Simulation summary

zinc-blende InAs (space group F-43m), interstitial Cu / hybrid DFT (HSE06) / distance between Cu and its nearest neighbor As in the +1 charge state: 2.47 Å